Calculated properties

Formula; Symmetry; Case; Method; Density of electronic states g(E) within roughly 0.2 eV on either side of the Fermi level [states/eV per atom]
AlHf (11-20) surface; P-6m2, #187; film 9.2 angstroms in thickness; PBE; 0.744